Simulation summary

MS2 predicts that Fe6PtCo (space group P4/mmm, no. 123) (+1.5% biaxial strain in the (110) plane) has a density of states within about 0.2 eV of the Fermi level of 0.458 states/eV per atom, a spin polarisation near the Fermi level of -33.67 % and a largest spin moment on one atom of 2.855 μB.
PBE+D3(BJ) predicts that TaSn2Se6 (space group P-3m1, no. 164) has a volume of 24.0 Å³/atom.